Hf2TiSiO8 (space group P2/m, no. 10) was studied in TPSS (remark: doubtful), where its average electron effective mass equals 2.02 m_0.
thiogallate-type cadmium aluminum selenide ((001) biaxial strain, ε = -0.8%) was studied in r²SCAN, where its average electron effective mass equals 0.21 m_0.